Computed values

Ti3MoSi4 [No. 6], -4.5% (001) biaxial strain
functional: LDA
density of states within about 0.2 eV of the Fermi level: 0.594 states/eV per atom

La2Pd4Al3Si [No. 115]
functional: rMS-RPBEl
remark: doubtful
density of states within about 0.2 eV of the Fermi level: 0.623 states/eV per atom

Nb2C [No. 164], +2.25% biaxial strain parallel to (10-10), zero out-of-plane strain
functional: AM05
density of states within about 0.2 eV of the Fermi level: 0.495 states/eV per atom
mean Fermi velocity: 2.783 10⁵ m/s
energy relative to the unstrained cell: 22.63 meV/atom
mean in-plane stress, positive in tension: 11.12 GPa

Fe3GaGe2 [No. 191]
functional: PBEsol
density of states within about 0.2 eV of the Fermi level: 0.528 states/eV per atom
spin polarisation near the Fermi level: -57.31 %
largest spin moment on one atom: 1.495 μB
magnetocrystalline anisotropy (positive for an easy axis): 0.081 meV/atom
magnetocrystalline anisotropy per volume (positive for an easy axis): 0.929 MJ/m³
orbital moment of the most magnetic element: 0.053 μB